M-phase (P21/c) HfO2 (001) film with 6 layers of metal ions and vacuum on both sides, 2×1 cell, bare, doped with 1 La for Hf and 1 interstitial H per 53 Å² cell, dopants in the outermost cation layer / r2SCAN+rVV10 (remark: not checked against measurements) / mean La ECoN: 4.0 / average bond length d_avg at the La site: 2.329 Å / average Bader charge on the lanthanum atoms: 2.17 e / shortest La–H distance: 3.06 Å / average bond vector change in regions remote from the dopants: 0.01 Å
vacuum-separated Hf0.5Zr0.5O2 (101) slab containing 6 cation planes and constructed from the tetragonal structure (space group P42/nmc), indexed on a 3.6 × 3.6 × 5.2 Å cell, Hf and Zr in alternate planes, bare, doped with 2 La for Hf and 1 O vacancy per 45 Å² cell, dopants in the middle layers / r2SCAN+rVV10 (remark: not checked against measurements; includes the doped film's leaving its phase) / mean La ECoN: 7.75 / average bond length d_avg at the La site: 2.450 Å / average Bader charge on the lanthanum atoms: 2.16 e / minimum La–La separation: 3.70 Å / d_min(La–V_O): 4.04 Å / average bond vector change in regions remote from the dopants: 0.51 Å
M-phase (P21/c) ZrO2 (-111) film with 6 layers of metal ions and vacuum on both sides, bare, doped with 1 La for Zr and 1 interstitial H per 44 Å² cell, dopants in the middle layers / r2SCAN+rVV10 (remark: not checked against measurements) / mean La ECoN: 6.7 / average bond length d_avg at the La site: 2.370 Å / average Bader charge on the lanthanum atoms: 2.14 e / shortest La–H distance: 3.89 Å / average bond vector change in regions remote from the dopants: 0.04 Å